Simulation summary

ZrS2Br2 (space group No. 2), 2D form, 2-layer
functional: HISS
theoretical lowest direct band-gap energy E_dir: 2.838 eV
harmonic mean of the directional hole effective masses: 2.813 m_e